Compound  Space group  System  Theory  Remark  Electron work function [eV]
(100) PdPtZn4 surface  C2/m, monoclinic  16.2 Å film  HSE06  doubtful  3.81